Task: estimate the r²SCAN result for CoPt5 (010) (Cmmm, no. 65) (slab thickness = 17.4 Å).
Answer: work function φ 5.44 eV